| Compound | Space group | Case | Method | Result |
|---|---|---|---|---|
| NaPtGa2 | P-3m1 | - | r2SCAN+rVV10 | shear modulus 31 GPa; Young's modulus 78 GPa |
| AcSnGe(111) surface | Cmcm, #63 | a different cut | LDA | surface energy 0.77 J/m² |